First-principles data

1. interstitial H near the interface of amorphous Al2O3 on β-Ga2O3(-201), depth of 1.1 Å in amorphous Al2O3 from interface 2, 1 O neighbor(s) in charge state +1, 1 Ga neighbor(s) in charge state -1: HISS (remark: one site in one model; one charge is only metastable; the H stays a proton, with its electrons on the stack's own atoms; the same calculation in HSE06 missed its lab check) (+1/0) charge transition level above the VBM of β-Ga2O3 5.98 eV